{"compound": "m-HfO2", "system": "gold dopant on a hafnium site (AuHf), charge 0, spin 1/2, about C1 symmetry, nucleus: O with 1 Au at 1.98 Å and 2 Hf at 2.09 to 2.13 Å, 2.77 Å from the atom with the most spin", "method": "r2SCAN on HSE06 geometries", "remark": "this charge is never the stable one; in a test radical the isotropic part was over 25% off the all-electron value", "isotropic ¹⁷O hyperfine coupling a [MHz]": -6.13, "axial ¹⁷O hyperfine coupling b (A∥ = a + 2b) [MHz]": -3.66}
{"compound": "corundum (Al2O3)", "system": "vacancy–vacancy defect pair (VO–VO), charge +1, spin 1/2, about Ci symmetry, nucleus: O with 4 Al at 1.84 to 1.98 Å, 1.84 Å from the atom with the most spin, mean of 2 alike", "method": "r2SCAN on HSE06 geometries", "remark": "in a test radical the isotropic part was over 25% off the all-electron value", "isotropic ¹⁷O hyperfine coupling a [MHz]": -9.63, "axial ¹⁷O hyperfine coupling b (A∥ = a + 2b) [MHz]": -2.23}
{"compound": "α-quartz SiO2", "system": "boron–copper defect pair (B_Si–Cu_i), charge -1, spin 1/2, about C2 symmetry, nucleus: O with 2 Si at 1.59 to 1.65 Å, 3.57 Å from the atom with the most spin, mean of 2 alike", "method": "DD-PBE0 on HSE06 geometries", "remark": "this charge is never the stable one", "isotropic ¹⁷O hyperfine coupling a [MHz]": -10.6, "axial ¹⁷O hyperfine coupling b (A∥ = a + 2b) [MHz]": -1.89, "quadrupole coupling eQVzz/h of ¹⁷O [MHz]": -5.57, "net spin on the atom (in its Voronoi cell) [electrons]": 0.012}
{"compound": "InGaZnO4", "space_group": "P2/m", "system": "Zn on Ga's site next to interstitial H, Ga and Zn ordered in rows, charge +1, spin 1/2, about C1 symmetry, nucleus: O with 2 Ga at 1.90 to 2.14 Å and 2 Zn at 1.98 to 2.02 Å, 2.62 Å from the atom with the most spin", "method": "PBEsol on HSE06 geometries", "isotropic ¹⁷O hyperfine coupling a [MHz]": -3.36, "axial ¹⁷O hyperfine coupling b (A∥ = a + 2b) [MHz]": -8.80, "quadrupole coupling eQVzz/h of ¹⁷O [MHz]": -2.07, "net spin on the atom (in its Voronoi cell) [electrons]": 0.053}